Calculated properties

When Si–O bond cleavage in Si(OH)F2-OSiH3 (a cluster model of SiO2) by H2F3⁻ in aqueous solution (3 added explicit waters, c(etchant) = 1 mol/L, associative path instead of the lowest path located) is calculated with r2SCAN-D4/SMD//B3LYP-D4 (remark: this method missed its lab check), the activation free energy at 25 °C (largest rise from the reactants or any earlier minimum) is 30.8 kJ/mol.

When V_Ir-V_Al divacancy in IrAl in Pm-3m is calculated with DFT-PBEsol (remark: the same calculation in r2SCAN missed its lab check on diffusion in compounds; a lower path may exist), the diffusion energy barrier is 2.68 eV and the diffusion barrier with the lowest metastable state along the pathway as the energy zero is 2.41 eV.

We ran scalar-relativistic r2SCAN on an isolated neutral F–Sn atom pair (lowest electronic state found, relative to the separated-atom limit) (remark: not checked against measurements) and found that its interaction energy at a separation of 0.5 Å is 901.3 eV, its interaction energy at a separation of 0.6 Å is 504.8 eV, its interaction energy at a separation of 0.7 Å is 298.1 eV, its interaction energy at a separation of 0.8 Å is 184.3 eV, its interaction energy at a separation of 0.9 Å is 117.0 eV and its interaction energy at a separation of 1 Å is 73.33 eV.

When a Zn atom (bonded to 4 O at 1.93 to 2.00 Å) in amorphous In-Ga-Zn oxide (In:Ga:Zn = 1:3:6) (defect-free, quenched sample 4) is calculated with LAK on r2SCAN geometries (remark: such values missed their lab check; a learned potential made the glass), the ⁶⁷Zn quadrupolar coupling constant C_Q is 8.8 MHz.

We ran r2SCAN+rVV10//rev-vdW-DF2 on the dissociation of adsorbed CHCOH into adsorbed CHCO and H on Co(0001) (remark: the same calculation in rev-vdW-DF2 missed its lab check) and found that its Ea from the adsorbed reactant is 0.99 eV and its ETS relative to the gas-phase reactant is -2.47 eV.

We ran DD-PBE0 on F on O's site in amorphous In-Zn oxide (In:Zn = 2:1) (at an O site originally bonded to In at 2.07 Å, In at 2.15 Å, In at 2.23 Å, In at 2.52 Å, Fermi level at the conduction band minimum, against ½F2 and ½O2) (remark: a learned potential made the glass; not checked against measurements; one site in one model; the ion has left its site, so it's more like an interstitial near a neutral vacancy) and found that its defect formation energy, q = -1 is 0.31 eV.

When an In atom (bonded to 4 O and 1 H; to 5 O without the defect; 1.87 Å from the defect) at an O vacancy holding one H (charge +1; as H on metal; the missing O was bonded to 2 In and 2 Zn; nearest metals Zn at 1.9 Å, In at 2.0 Å, In at 2.4 Å, Zn at 2.5 Å and Zn at 3.8 Å) in InGaZnO4 in the amorphous state is calculated with DFT-r2SCAN (remark: such values missed their lab check, which had only other elements; a learned potential made the glass), the ¹¹⁵In nuclear quadrupole coupling constant (C_Q) is 288 MHz and the electric field gradient asymmetry parameter is 0.36.

When an unsupported (101) nanosheet comprising 8 cationic layers of orthorhombic Pca21-Hf0.5Zr0.5O2 (spontaneous polarization along c, Hf/Zr/Hf/Zr plane sequence, 4 H2O/37 Å² adsorbed on each face, 1 H⁺/37 Å² shifted from the + face to the − face) is calculated with r2SCAN+rVV10 (remark: not checked against measurements; some molecules are loosely bound and turn easily; sensitive to the arrangement of H), the E_vac(P+ face) − E_vac(P− face) is 1.33 eV and the shift in bulk-based ionization potential from the bare-slab value (averaged over both surfaces) is -1.03 eV.

We ran r2SCAN (VASP) on substitutional B on the C site at the (4,4) quadruple Shockley stacking fault on the (0001) plane in SiC in P63mc (4H polytype, Zhdanov symbol read towards the Si-terminated face, charge state q = -1) (remark: not checked against measurements; uncertain by about 0.01 eV from the potential step across the fault) and found that its energy change on moving the guest from a bulk cubic site on its lower-energy side of the polar fault to the site nearest the fault plane (negative if bound) is 0.203 eV and its energy change on moving the guest from a bulk cubic site on its lower-energy side of the polar fault to the lowest-energy site near the fault (negative if bound) is 0.132 eV.

When the reaction Rh(EtCp)(cod)(g) + 81/4 O2(g) → Rh(s) + 15 CO2(g) + 21/2 H2O(g) (cod: 1,5-cyclooctadiene) is calculated with RPBE//rev-vdW-DF2 (remark: this method missed its lab check, putting depositions too far uphill), the ΔE_rxn (electronic) is -82.68 eV, the reaction free energy at 200 °C with each gas at 1 bar is -84.99 eV, the reaction free energy at 300 °C with each gas at 1 bar is -85.57 eV and the reaction free energy at 400 °C with each gas at 1 bar is -86.15 eV.

When a Ga atom (bonded to 5 O; 2.73 Å from the defect) at an O vacancy (charge 0; the missing O was bonded to 1 In and 2 Ga; nearest metals Ga at 1.5 Å, Ga at 1.5 Å, In at 2.3 Å, Ga at 2.7 Å and Ga at 3.5 Å) in amorphous In-Ga-Zn oxide (In:Ga:Zn = 2:3:1) is calculated with LAK on r2SCAN geometries (remark: such values missed their lab check; a learned potential made the glass), the ⁷¹Ga quadrupole coupling C_Q (eQV_zz/h) is -9.9 MHz.

We ran RPBE + dilute-defect thermodynamics with r2SCAN vibrations on Al on Y's site in Al3Y in P63/mmc (remark: not checked against measurements) and found that its log10 ceq (per lattice site) at 400 °C, stoichiometric composition is -10.3, its log10 of the equilibrium defect concentration per lattice site at 400 °C with 0.2 at.% excess Al is -2.7 and its log10 of the equilibrium defect concentration per lattice site at 400 °C with 0.2 at.% excess Y is -24.4.

When oxygen vacancy near the a-Al2O3/a-InGaZnO4 interface (z = 5.1 Å into a-Al2O3 (z = 0 at interface 2), bonding neighbors: 3 Al, EF = 0 at the a-InGaZnO4 VBM, O2 molecules as chemical potential reference) is calculated with DFT-HSE06 (remark: one site in one model; not checked against measurements), the formation energy (q = +1) is 2.87 eV and the formation energy (q = 0) is 5.97 eV.

We ran optB88-vdW//rev-vdW-DF2 on the reaction (CH3)3CNH2* → CH3C(CH2)(CH3)NH2* + H* on Cu(111) (remark: not checked against measurements) and found that its reaction energy at infinite separation of the adsorbed species is 0.89 eV.

We ran DFT-PBEsol on the band of the bend of SiH bonded to three Si (2 modes per cell) at the reacting site after the step N-H* + SiMe3(NMe2) → N-SiMe3* + HNMe2 on (2×1)-reconstructed Si(100) surface with each dimer capped by one NH2 and one H and all NH2 on the same side of the row (1.2 nm² supercell) (remark: the product may have lower forms) and found that its intensity-weighted centroid of the harmonic frequencies is 580 cm⁻¹.

When SiH2Cl(ads) → SiH2(ads) + Cl(ads) on tetragonal MoSi2(110) (Mo/Si termination) is calculated with harmonic transition-state theory on optB88-vdW//rev-vdW-DF2 (remark: the same calculation in rev-vdW-DF2 missed its lab check on barriers), the log10 k_fwd (s⁻¹) at 200 °C is 11.4, the log10 k_fwd (s⁻¹) at 300 °C is 11.6, the log10 k_fwd (s⁻¹) at 400 °C is 11.7 and the common logarithm of the rate constant of the back reaction in s⁻¹ per site, at 300 °C and unit coverages is 7.0.

We ran RPBE on rescaled rev-vdW-DF2 geometries on H penetration into CoSi(100) (Co/Si termination) (starting at the energetically preferred surface site and ending at the preferred site in the first 2.15 Å below the surface, 1.3 H atoms/nm²) (remark: not checked against measurements) and found that its zero-point-exclusive overall barrier height is 0.97 eV.

When a Ru atom (in O3Ru; bonded to 3 O, and to N of the surface) of the adsorbed product of the step RuO4 → RuO3* + O* on TiN(100) (clean surface) (adsorption density 0.86 nm⁻²) is calculated with PBEsol ΔSCF on r2SCAN+rVV10 geometries (remark: its lab check passed, but had no case like this; may be in another magnetic state; its calibration, in a metal, may not carry over; the product may have lower forms; less sure for a transition metal in a compound), the binding energy Eb of the ruthenium 3d5/2 level with respect to the Fermi energy after calibration to one experimental line is 279.82 eV.

When perovskite SrTiO3 with 4 Ba for Sr in 8 formula units (one quasi-random cell, (001) film clamped to the lattice of SrVO3, space group P42mc, pseudocubic axes a ≤ b) is calculated with DFT (LDA) (remark: not checked against measurements; for one orientation of the dopants; the cell is polar, so this may be a frozen ferroelectric's response; omits the quantum motion that keeps real SrTiO3 non-polar; includes local shifts around the defects), the point-charge polarization with formal ionic charges is 35.2 μC/cm².

When gaseous MoCl2(OMe)⁺ (triplet, cation of: dichloro(methoxo)molybdenum) is calculated with ωB97M-V//ωB97X-D3(BJ) (remark: the singlet is spin-contaminated, so the true gap is probably about twice this), the relative electronic energy of the singlet (triplet = 0) is 0.24 eV.

We ran rev-vdW-DF2//r2SCAN+rVV10 on the reaction Ga* + 3 F* + 3 SiCl4(g) → Ga vacancy + GaCl3(g) + 3 SiFCl3(g) at a top Ga atom (originally bonded to 5 F) on GaF3 (amorphous) (surface unit cell of 1.39 nm²) (remark: r2SCAN+rVV10 missed its lab check on which materials etch; one site of one small amorphous model) and found that its energy of the overall reaction per atom removed is -0.09 eV.

When interstitial Al in Al4Ca in I4/mmm is calculated with RPBE + transition-state theory with r2SCAN vibrations (remark: the same calculation in r2SCAN missed its lab check on diffusion in compounds), the log10 D_defect (cm²/s) at 300 °C, in-plane (⊥ c) is -5.4.

We ran r2SCAN+rVV10 on a free-standing (101) film of 8 cation layers cut from tetragonal (P42/nmc) ZrO2 (indexed on a 3.6 × 3.6 × 5.2 Å cell, with 4 H2O taken up on each face per 45 Å² cell) (remark: not checked against measurements) and found that its ⟨dM–O⟩ for surface μ_3-O is 2.09 angstrom, its average Bader charge of surface O_3c is -1.29 e, its ⟨dM–O⟩ for surface μ_4-O is 2.25 angstrom, its average Bader charge of surface O_4c is -1.33 e, its ⟨dM–OH⟩ for 1-coordinate surface OH is 2.13 angstrom and its net Bader charge averaged over surface OH units each bonded to 1 metal ion is -0.71 e.

When N-covered Ge(100) at 12.5 N atoms/nm², starting from the clean p(2×2) buckled-dimer surface (surface unit cell of 1.28 nm²) is calculated with r2SCAN+rVV10 (remark: a rebuilt layer, which a real surface needn't reach), the ⟨q_Bader⟩ before modification, surface Ge sites taking up 3 added N is -0.01 e, the post-modification mean Bader charge of surface Ge bound to 3 added N is 1.59 e, the mean d(Ge–Ge) of intact back bonds, pre-modification, surface Ge receiving 3 added N is 2.481 angstrom and the average backbond length to Ge after the modification for surface Ge bound to 3 of the added N (intact backbonds only) is 2.508 angstrom.